Computed values

the gas-phase dissociation YCl2I → YClI + Cl | B2GP-PLYP-D3(BJ)//ωB97X-D3(BJ) (remark: not checked against measurements) | bond dissociation energy at 0 K 5.21 eV
gas-phase dissociation SiF3(NEt2) → SiF3 + NEt2 | r²SCAN-D4//ωB97X-D3(BJ) (remark: not checked against measurements) | bond dissociation energy at 0 K 4.15 eV
AlH + AsH$_3$ dissociation channel of the isolated AlH(AsH$_3$) molecule | B2GP-PLYP-D3(BJ)//ωB97X-D3(BJ) (remark: not checked against measurements; the neutral has a lower form) | bond dissociation energy at 0 K 0.20 eV
gas-phase dissociation Si(nPr)F3 → SiF3 + nPr | CCSD(T)//ωB97X-D3(BJ) (remark: not checked against measurements) | bond dissociation energy at 0 K 4.23 eV
gas-phase dissociation Cu(NEtMe) → Cu + NEtMe | B2GP-PLYP-D3(BJ)//ωB97X-D3(BJ) (remark: not checked against measurements) | bond dissociation energy at 0 K 1.96 eV
gas-phase dissociation TiCl3(OtBu) → TiCl3 + OtBu | B2GP-PLYP-D3(BJ)//ωB97X-D3(BJ) (remark: not checked against measurements) | bond dissociation energy at 0 K 4.54 eV
gas-phase dissociation Nb(NtBu)F2 → NbF2 + NtBu | r²SCAN-D4//ωB97X-D3(BJ) (remark: not checked against measurements) | bond dissociation energy at 0 K 5.11 eV
the gas-phase dissociation Sb(OMe)3 → Sb(OMe)2 + OCH3 | B2GP-PLYP-D3(BJ)//ωB97X-D3(BJ) (remark: not checked against measurements) | bond dissociation energy at 0 K 3.25 eV